First-principles data

compound & symmetry & system & theory & result \\
\hline
monoclinic Ba$_{2}$PbSnSe$_{3}$S & Pm & - & PBEsol & formation enthalpy -1.25 eV atom⁻¹ \\
tetragonal Ba$_{4}$Zn & I4/mmm & - & PET-OMAD-S (machine-learned potential) & volume per atom 47.0 A^3/atom \\
monoclinic KLaTi$_{2}$O$_{6}$ & C2/m & -1% strain applied along the [010] axis & r2SCAN & maximum distance from Ti to its first-shell neighbors 1.959 Å; average strain perpendicular to the loading direction 0.222 % \\
cubic Mg$_{3}$GaC & Pm-3m & - & SevenNet-l3i5 (machine-learned potential) & formation enthalpy 0.09 eV atom⁻¹ \\